Calculated properties

According to r²SCAN+rVV10, Cu (111)/TaN (10−11) (ε-TaN type) has a W_sep of 2.81 J/m2, an adhesion energy Wad (capped at twice the metal's surface energy) of 2.81 J/m2, a Young contact angle θY of 59.0 ° and an interface spacing of 1.59 angstrom.